First-principles data

* tetragonal AlLa2Sb4 (P-4m2): r2SCAN+rVV10 B_0 60 GPa
* Hf2La2O7 pyrochlore: r2SCAN meta-GGA B_0 176 GPa
* orthorhombic N4Ta2Y (Pnma): r2SCAN meta-GGA B_0 244 GPa
* NaBaHg6 (P-6m2): r2SCAN meta-GGA B_0 28 GPa
* orthorhombic ordered In0.5Al0.5N (Pna21): r2SCAN meta-GGA B_0 174 GPa
* SiSe (Cmc21): r2SCAN+rVV10 B_0 30 GPa
* hexagonal GaNO2Zn2 (P63mc): r2SCAN+rVV10 B_0 169 GPa
* tetragonal BeSb2Si (I-42d): r2SCAN+rVV10 B_0 64 GPa
* Ta6Co16Si7 (Fm-3m): r2SCAN meta-GGA B_0 244 GPa
* trigonal BaMgO2 (P3121): r2SCAN meta-GGA B_0 86 GPa
* hexagonal Hf5Sn3Zn (P63/mcm): r2SCAN meta-GGA B_0 125 GPa
* Li2ThPt2 (R-3m): r2SCAN meta-GGA B_0 89 GPa
* tetragonal HgMgP4Sn2 (I-4): r2SCAN meta-GGA B_0 64 GPa
* tetragonal Ga2MoNi9 (P4/mmm): r2SCAN meta-GGA B_0 219 GPa
* orthorhombic AlFe2Tm6 (Immm): r2SCAN meta-GGA B_0 60 GPa
* hexagonal Hf4InN3 (P63/mmc): r2SCAN meta-GGA B_0 198 GPa